First-principles data

crystal; symmetry; system; theory; result
orthorhombic Ga₃PAs₂; Pmm2; -; r2SCAN meta-GGA; "length of lattice vector a 3.956 angstrom; length of lattice vector b 11.88 angstrom; c lattice constant 5.588 angstrom; density 4.934 g/cm^3; avg. NN distance rNN 2.403 angstrom"
Mg3ZnO4; Pmmm; -1% uniaxial strain along [010]; r2SCAN meta-GGA; "length of lattice vector a 2.993 angstrom; length of lattice vector b 4.171 angstrom; c lattice constant 5.980 angstrom; density 4.499 g/cm^3; avg. NN distance rNN 2.086 angstrom; min. Mg–1NN distance 2.086 angstrom"
rhombohedral BaRh₂Sn; R-3m; -; r2SCAN meta-GGA; "length of lattice vector a 4.575 angstrom; c lattice constant 16.77 angstrom; density 7.567 g/cm^3; avg. NN distance rNN 2.788 angstrom"
rhombohedral LiIrBi₂O₆; R3; -; r2SCAN meta-GGA; "length of lattice vector a 5.601 angstrom; c lattice constant 13.94 angstrom; density 9.377 g/cm^3; avg. NN distance rNN 2.055 angstrom; mean Bi–neighbor distance (6 nearest neighbors) 2.351 angstrom"
orthorhombic Cl₃F; Cmc2₁; pressure: 6 GPa; HSE06+D3; "length of lattice vector a 5.929 angstrom; length of lattice vector b 7.537 angstrom; c lattice constant 6.790 angstrom; density 2.744 g/cm^3; avg. NN distance rNN 1.828 angstrom; min. Cl–1NN distance 1.690 angstrom"
ZrTi2VN4; R3m; -; r2SCAN meta-GGA; "length of lattice vector a 3.043 angstrom; c lattice constant 29.63 angstrom; density 6.163 g/cm^3; avg. NN distance rNN 2.127 angstrom"
monoclinic Pb₆SSe₅; C2/m; (100) in-plane biaxial strain of -1%; HSE06 hybrid DFT; "length of lattice vector a 7.576 angstrom; length of lattice vector b 12.89 angstrom; c lattice constant 7.444 angstrom; density 8.073 g/cm^3; avg. NN distance rNN 3.028 angstrom; min. Se–1NN distance 3.053 angstrom"
cubic Sr₃InO; Pm-3m; -; r2SCAN meta-GGA; "length of lattice vector a 5.201 angstrom; density 4.646 g/cm^3; avg. NN distance rNN 2.816 angstrom"
trigonal In₃Ga₃As₄Sb₂; P3m1; -; r2SCAN meta-GGA; "length of lattice vector a 4.273 angstrom; c lattice constant 21.03 angstrom; density 5.476 g/cm^3; avg. NN distance rNN 2.572 angstrom"
CdSb2; I4122; -0.75% biaxial strain in the (110) plane; r2SCAN meta-GGA; "length of lattice vector a 8.702 angstrom; c lattice constant 5.036 angstrom; density 6.201 g/cm^3; avg. NN distance rNN 2.855 angstrom; min. Cd–1NN distance 2.902 angstrom; d_max from Cd to its first coordination shell 2.910 angstrom"
tetragonal aluminum thiophosphate (AlPS₄); I-4; -; r2SCAN meta-GGA; "length of lattice vector a 5.590 angstrom; c lattice constant 8.710 angstrom; density 2.272 g/cm^3; avg. NN distance rNN 2.085 angstrom; min. P–1NN distance 2.048 angstrom; d_max from P to its first coordination shell 2.048 angstrom"
hexagonal YFI₂; P6₃/mmc; (11-20) in-plane biaxial strain of +3%; HSE06+D3; "length of lattice vector a 4.153 angstrom; c lattice constant 16.43 angstrom; density 5.004 g/cm^3; avg. NN distance rNN 2.753 angstrom; min. F–1NN distance 2.330 angstrom; d_max from F to its first coordination shell 2.456 angstrom"